crystal & case & functional & remark & net Ru loading per cycle at T = 200 °C [atoms/nm²] & net Ru loading per cycle at T = 300 °C [atoms/nm²] & net Ru loading per cycle at T = 400 °C [atoms/nm²] \\
\hline
thermal ALD growth of ruthenium on the Ru(10$\bar{1}$1) surface by sequential exposure to Ru(C$_{6}$H$_{6}$)(1,3-cyclohexadiene) and CH$_{3}$OH & doses: 10 Pa for 2 s then 100 Pa for 10 s, with 5 s purges, chd: 1,3-cyclohexadiene & a mean-field microkinetic model on r2SCAN+rVV10//rev-vdW-DF2 (worse than guessing on published processes) & this model missed its lab check; the model has no sink for the precursor's carbon, so any that stays limits growth; no growth of Ru, with solid C favoured; that may be false, as this functional puts deposition too far uphill & 0.00 & 0.00 & 0.00 \\